Computed values

Crystal, Symmetry, Case, Method, Remark, Result, measured
Cu5Te2, R-3m, -, rev-vdW-DF2, -, volume per atom 17.5 Å³/atom, -
Ba2NiFeO6, R-3m, -, PBE+U, -, volume per atom 13.2 Å³/atom, -
Ba2Nb3O9, P4/mmm, -, DFT (r2SCAN), the magnetic order is undecided, magnetization M 0.00 μ_B/atom, -
KLiPbCl6, "P-31c, trigonal", -, r2SCAN+rVV10, -, formation energy from the elements -1.50 eV/atom, -
SrSmAlO4, "I4mm, tetragonal", -, hybrid DFT (HSE06), 4f levels left out, calculated electronic band gap 4.97 eV, -
Cs2GeI4Br2, "Imm2, orthorhombic", -, r2SCAN+rVV10, -, magnetization M 0.00 μ_B/atom, -
AuAsTe, "P212121, orthorhombic", compare: mixture, RPBE, -, RPBE equilibrium volume 43.06 Å³/atom; ΔE_f (RPBE) -0.077 eV/atom, -
chalcopyrite CuAlSe2, "I-42d, tetragonal", -, DFT (r2SCAN), -, r2SCAN high-frequency relative permittivity 6.88, "electronic permittivity 6.3 (298 K, from refractive index squared)"
Gd2ZrPt5Se, "I4/mmm, tetragonal", -, DFT (r2SCAN), -, D_calc 13.83 g/cm3; ΔE vs. competing phases -8 meV per atom; cohesion energy 6.31 eV/atom; electronic DOS g(E_F) 0.31 per eV per atom, -
TaOs2B6, "Cmcm, orthorhombic", ISPIN = 1, DFT (r2SCAN), -, calculated electronic band gap 0.00 eV, -
TlMgI3, "Pm-3m, cubic", -, "HSE06, on r2SCAN's cells", -, HSE06 gap pressure coefficient ∂E_g/∂p 101.4 meV per GPa, -
orthorhombic ZnSiN2, "Pna21, orthorhombic", -, DFT (r2SCAN), -, volume per atom 10.3 Å³/atom, -